Calculated properties

We ran PBEsol+DMFT on a Sc<sub>Y</sub> center in Y<sub>4</sub>PdGa<sub>12</sub> (space group Im-3m) (12.5% Sc doping) and found that its largest lasting moment of a d shell in the paramagnet is 0.006 μB and its largest instantaneous moment of a d shell is 0.768 μB.
When LiSbS (space group P21/m) is calculated with DFT (LDA) (remark: doubtful: it includes the strain energy of another functional's geometry), the formation energy is -0.78 eV/atom.
We ran DFT (r2SCAN) on a Sn<sub>Si</sub> center in B20 nickel monosilicide (space group P2<sub>1</sub>3) (25% Sn doping) and found that its density of states within about 0.4 eV of the Fermi level is 0.396 states/eV per atom.
We ran DFT (r2SCAN) on IrRhIn<sub>2</sub> (space group P4/mmm) and found that its lattice constant a is 4.589 Å and its lattice constant c is 3.154 Å.
We ran hybrid DFT (HSE06) on Sb substituting for Ni in NiC4N6 (space group P42/mnm) (1 in 4) and found that its computed widest gap near the Fermi level is 3.114 eV, its computed gap between filled and empty levels is 0.000 eV, its net spin moment of the cell is 5 μB and its largest spin moment on one atom is 1.709 μB.
We ran PBEsol+DMFT on CrTi<sub>2</sub>Te<sub>4</sub> (110) (space group C2/m) (7.2 Å thick film) and found that its largest lasting moment of a d shell in the paramagnet is 4.058 μB and its largest instantaneous moment of a d shell is 4.180 μB.
We ran SOGGA on ScCr2Ga4 (space group I4/mmm) (remark: doubtful: it includes the strain energy of another functional's geometry) and found that its formation energy is -0.32 eV/atom.
When KCrOsO<sub>6</sub> (11-20) (space group P312) (7.6 Å thick film) is calculated with DFT (r2SCAN) (remark: not the ground state), the magnetic moment is 0.11 μB/atom.
When a neutral Sn vacancy (site 1 of 5) in Ca3LaSn12 (space group P4/mmm) (32-atom cell, from the pure elements) is calculated with DFT (LDA) (remark: doubtful: it includes the strain energy of another functional's geometry), the formation energy is 0.98 eV.
We ran BLYP on trigonal tellurium (0001) (space group P3<sub>1</sub>21) (4.0 Å thick film) and found that its computed band gap is 0.00 eV. When bulk Te (P3121) is measured, the band gap is 0.32 eV (300 K, direct).
When a Ti<sub>In</sub> center in WZ indium monophosphide (1 out of 24) is calculated with DFT (r2SCAN), the lattice constant a is 4.162 Å, the lattice constant c is 6.835 Å, the mean distance from the doped site to its 4 nearest neighbours is 2.453 Å and the change in volume per atom is -0.453 %.
When a slab model of the (101) surface of Ta<sub>4</sub>PtNi (thickness ≈ 8 Å, Cu substituted for the outermost Ni) is calculated with DFT (r2SCAN), the density of states within about 0.2 eV of the Fermi level is 0.950 states/eV per atom.